First-principles data

orthorhombic SnTiGe2O8 (Imm2, #44), lattice parameters set to HfSnGe2O8 values / HSE06 / theoretical band gap 3.09 eV